Computed values

Crystal & Symmetry & Functional & Cell volume per atom [Å^3/atom] \\
\hline
BaLa₃Zn₂ & No. 99 & DFT (PBEsol) & 31 \\
Ta₅MoPt₂ & No. 115 & PET-MAD-S 1.6 (machine-learned potential) & 17 \\
FrICl₂ & No. 166 & MS0 & 38 \\
ZrNbMoN₃ & No. 182 & rSCAN & 11 \\